Calculations on the neutral point defect Cᵢ in Nb₅MoSn₂ [P4̄m2, no. 115] (32-atom cell, from the pure elements) with PBEsol yield a ΔEf of 1.21 eV.
With PBEsol, we obtain for Rb₂MnF₅ [P4/mmm, no. 123] a computed ε(lowest unoccupied) − ε(highest occupied) of 1.032 eV.
Calculations on the neutral point defect Al_V in V₂Al₃ [C2/m, no. 12] (30-atom cell) with HISS yield a density of states within about 0.4 eV of the Fermi energy of 0.271 states/eV per atom.
Calculations on the point defect Se_S in a sheet of NbS₂H (1 in 18) with PBEsol (remark: doubtful) yield an electron affinity χ of 4.29 eV.
With r2SCAN, we obtain for HgIn₄Sb₄Se [Cm, no. 8] an atomic volume of 34.3 Å^3/atom.
With MS1, we obtain for a neutral H interstitial in NbCuSe2 [P63mc] (32-atom cell) a density of states within about 0.4 eV of the Fermi energy of 0.239 states/eV per atom.
Calculations on As substituting for Te (site 3 of 3) in Cd4ZnSe2Te3 [C2] (1 in 9) with r2SCAN+D3(BJ) yield a computed largest spacing between adjacent energy levels near the Fermi level of 0.883 eV and a computed ε(lowest unoccupied) − ε(highest occupied) of 0.000 eV.
Calculations on CaGe₂As₂ [R3̄m, no. 166] with HSE06 yield a computed VBM–CBM gap of 0.00 eV.
With r2SCAN+rVV10, we obtain for a (0 0 1)-oriented CoNi₂Sn₄ surface [C2/m, no. 12] (10.0 Å film) an electron work function of 4.23 eV.
Calculations on Ti₄InSbN₂ [P6̄m2, no. 187] with SCAN+rVV10 (remark: doubtful: it includes the strain energy of another functional's geometry) yield a formation energy from the elements of -1.23 eV/atom.
With HSE03, we obtain for AgCrTiS4 [P2/m] a computed largest spacing between adjacent energy levels near the Fermi level of 0.786 eV, a computed ε(lowest unoccupied) − ε(highest occupied) of 0.786 eV and a highest spin moment of any atom of 2.918 μB.
Calculations on Co substituting for Cr in CaCr2B6 [Immm] (1 in 6) with HSE06 (remark: doubtful: the average over energy may be far from the value at the Fermi level itself, and can even change the other way) yield a density of states within about 0.4 eV of the Fermi energy of 0.303 states/eV per atom.
Calculations on the neutral point defect Fe_Ni (site 1 of 2) in FePdNi₆ [P6̄m2, no. 187] (24-atom cell) with HSE06 (remark: doubtful: the cells may be in different spin or electronic states, so their differences needn't come from the stated change) yield a density of states within about 0.4 eV of the Fermi energy of 0.308 states/eV per atom, a DOS spin polarization near EF of -38.76 % and a total magnetization of the cell of 28.3 μB.
Calculations on a (112̄0)-oriented Li₂Ba₂PSb surface [P6̄m2, no. 187] (4.7 Å film) with HSE06 yield a valence band maximum below the vacuum level of 2.92 eV.
Calculations on a (112̄0)-oriented RbScHgBr₆ surface [P312, no. 149] (7.1 Å film) with HSE06 yield a computed lowest direct bandgap of 3.886 eV.
With PBEsol, we obtain for Mn₃Cr₄Fe₃CoSi₅ [R3m, no. 160] (remark: doubtful) a net spin moment of 0.14 μ_B/atom.
With PET-OMAD-S (machine-learned potential), we obtain for Ge substituting for Si in Sc3SiTe2 [C2/m] (1 in 6) a substitution energy E_sub of -0.35 eV.
Calculations on HfMnPd₆ [P6₃/mmc, no. 194] with PET-OMat-S (machine-learned potential) yield a formation energy from the elements of -0.55 eV/atom.
With HLE17, we obtain for a (0 1 0)-oriented CrCoP surface [Pnma, no. 62] (7.0 Å film) (remark: doubtful) an electron work function of 5.04 eV.
Calculations on MgHgZn₂Se₄ [Cm, no. 8] with r2SCAN yield a formation energy from the elements of -0.83 eV/atom.
Calculations on the point defect Se_B in AlB2-type titanium diboride [P6/mmm, no. 191] (1 in 16) with SCAN yield a density of states within about 0.4 eV of the Fermi energy of 0.283 states/eV per atom.
With PBEsol, we obtain for the point defect Mo_W (14-fold site) in Ta₃W₄Cr [P4/mmm, no. 123] (1 in 16) a substitution energy E_sub of -0.05 eV.
Calculations on a (101̄0)-oriented AuRhO₂ surface [P6₃/mmc, no. 194] (5.3 Å film) with PBEsol (remark: doubtful) yield an electron work function of 5.10 eV.
With PBEsol+SOC, we obtain for Mg3PdGa2Al3 [P31m] a density of states within about 0.4 eV of the Fermi energy of 0.354 states/eV per atom.
With r2SCAN, we obtain for Pb substituting for Zr in Ruddlesden-Popper Ba2ZrO4 [I4/mmm] (1 in 5) a unit cell dimension a of 4.218 angstrom, a cell parameter along the c axis of 13.44 angstrom, a mean dopant–neighbour distance over the 6 closest atoms of 2.166 angstrom and a lattice volume change on a per-atom basis of 0.819 %.
Calculations on the (100) surface of IrRh2Zn [I-4m2] (3.8 Å film) with HSE06 yield an electron work function of 4.79 eV.
With PET-OMat-S (machine-learned potential), we obtain for YAg₂Al₂ [Fmmm, no. 69] (remark: doubtful: it relaxed to a cell whose proportions differ from the given one's by over 8%) an atomic volume of 20.3 Å^3/atom.
With PBEsol, we obtain for CdMg4ZnO6 [Cm] an atomic volume of 12.5 Å^3/atom.
With PBEsol, we obtain for Ti₄CoNiAl₅ [Pm, no. 6] a computed VBM–CBM gap of 0.00 eV.
Calculations on Mo substituting for Fe in FeIr3 [Pm-3m] (25% Mo) with PBEsol yield a density of states within about 0.4 eV of the Fermi energy of 1.006 states/eV per atom, a DOS spin polarization near EF of 11.35 %, a total magnetization of the cell of 9.64 μB and a highest spin moment of any atom of 2.754 μB.
With HSE06, we obtain for a (0 1 0)-oriented Cd₂HgSe₂Te surface [Cm, no. 8] (8.8 Å film) an electron affinity χ of 4.11 eV.
Calculations on a neutral Ga-on-Ni antisite (site 2 of 3) in La2Ni4InGa3 [P-4m2] (30-atom cell) with MS1 yield a density of states within about 0.4 eV of the Fermi energy of 0.701 states/eV per atom.